Calculated properties

Q: What does DFT (r2SCAN) give for Zr3Co39Ga38 (P4) (remark: the magnetic order is undecided)?
A: The net spin moment is 0.00 μB per atom.

Task: estimate the hybrid DFT (HSE06) result for AgGaAl2S5 (P21).
Answer: net spin moment 0.00 μB per atom

Task: estimate the DFT (r2SCAN) result for Ti5Nb4Pt6B18 (P-3m1).
Answer: net spin moment 0.00 μB per atom

Task: estimate the DFT (r2SCAN) result for NbZnAl2 (I4/mmm).
Answer: net spin moment 0.00 μB per atom

Task: estimate the DFT (r2SCAN) result for Hf2CSb2 (P-3m1).
Answer: net spin moment 0.00 μB per atom

Q: What does DFT (r2SCAN) give for Zn18GaHf5Zr15N40 (P1)?
A: The net spin moment is 0.00 μB per atom.

Task: estimate the hybrid DFT (HSE06) result for Ca5(PO4)3Br (P63/m).
Answer: net spin moment 0.00 μB per atom

Task: estimate the DFT (r2SCAN) result for Li3U3Sb4 (I-43d) (remark: the magnetic order is undecided).
Answer: net spin moment 0.90 μB per atom

Q: What does DFT (r2SCAN) give for RbLi2Au4 (P4/mmm)?
A: The net spin moment is 0.00 μB per atom.

Q: What does r2SCAN+rVV10 give for rocksalt AlN?
A: The net spin moment is 0.00 μB per atom.

Task: estimate the DFT (r2SCAN) result for HfAl4C4 (P-3m1).
Answer: net spin moment 0.00 μB per atom

Q: What does DFT (r2SCAN) give for WB2O6 (Pmn21)?
A: The net spin moment is 0.00 μB per atom.

Task: estimate the r2SCAN+rVV10 result for Na3HI2 (C2/c).
Answer: net spin moment 0.00 μB per atom

Q: What does DFT (r2SCAN) give for HgBe2Te3 (I-4m2)?
A: The net spin moment is 0.00 μB per atom.

Task: estimate the DFT (r2SCAN) result for LiCu3Zr2O6 (P63/mcm).
Answer: net spin moment 0.00 μB per atom

Q: What does hybrid DFT (HSE06) give for CsCu2TaS4 (C2/m)?
A: The net spin moment is 0.00 μB per atom.

Q: What does r2SCAN+rVV10 give for Co2Zr25Br48 (R3m)?
A: The net spin moment is 0.00 μB per atom.

Task: estimate the DFT (PBEsol) result for HfZn (Cmcm).
Answer: net spin moment 0.00 μB per atom

Task: estimate the DFT (r2SCAN) result for GaAl2Sb3 (I-4m2).
Answer: net spin moment 0.00 μB per atom

Task: estimate the DFT (r2SCAN) result for YPd (Pm-3m).
Answer: net spin moment 0.00 μB per atom

Q: What does DFT (r2SCAN) give for B9C3N8 (C2/m)?
A: The net spin moment is 0.00 μB per atom.

Task: estimate the r2SCAN+rVV10 result for defect chalcopyrite HgIn2Te4 (I-4).
Answer: net spin moment 0.00 μB per atom

Task: estimate the DFT (r2SCAN) result for Zn20Si20AsN39 (P1).
Answer: net spin moment 0.00 μB per atom

Task: estimate the DFT (r2SCAN) result for CaIr2Si (Cmcm).
Answer: net spin moment 0.00 μB per atom